{"formula": "InGa2PSb2", "sg": "I-4m2", "case": "(100) surface, 8.5 Å film", "xc": "PBEsol+D3(BJ)", "remark": "doubtful: it includes the strain energy of another functional's geometry", "surface energy [J/m2]": 0.76}
{"formula": "TiHf5C6(100) surface", "sg": "C2/m", "case": "4.8 Å slab", "xc": "PBEsol", "surface energy [J/m2]": 3.95}
{"formula": "Mo3W4(110) surface", "sg": "I4/mmm", "case": "8.9 Å slab", "xc": "PBEsol", "surface energy [J/m2]": 3.41}
{"formula": "InGa2As2Bi", "sg": "P3m1", "case": "(11-20) surface, 4.3 Å film", "xc": "PBE", "surface energy [J/m2]": 0.24}
{"formula": "ThSbTe(100) surface", "sg": "P4/nmm", "case": "4.4 Å slab", "xc": "PBEsol", "surface energy [J/m2]": 0.79}
{"formula": "GaAlP2(11-20) surface", "sg": "P3m1", "case": "7.8 Å slab", "xc": "PET-OMAD-S (machine-learned potential)", "surface energy [J/m2]": 0.86}
{"formula": "niobium gallium carbide(10-10) surface", "sg": "P63/mmc", "case": "13.4 Å slab", "xc": "MACE-MPA-0 (machine-learned potential)", "surface energy [J/m2]": 2.33}
{"formula": "cuprite-type argentous oxide(111) surface", "case": "10.9 Å slab", "xc": "BLYP", "remark": "doubtful: it includes the strain energy of another functional's geometry", "surface energy [J/m2]": 0.34}
{"formula": "ZnMg2O3(010) surface", "sg": "Immm", "case": "4.3 Å slab", "xc": "SevenNet-l3i5 (machine-learned potential)", "surface energy [J/m2]": 0.77}
{"formula": "MoWN(100) surface", "sg": "I-4m2", "case": "4.2 Å slab", "xc": "PBEsol", "surface energy [J/m2]": 2.23}
{"formula": "h-scandium(III) nitride(11-20) surface", "case": "9.2 Å slab", "xc": "SevenNet-0 (machine-learned potential)", "surface energy [J/m2]": 1.21}
{"formula": "ScIn2GaN4", "sg": "R-3m", "case": "(11-20) surface, 8.0 Å film", "xc": "r2SCAN", "remark": "doubtful: it includes the strain energy of another functional's geometry", "surface energy [J/m2]": 2.05}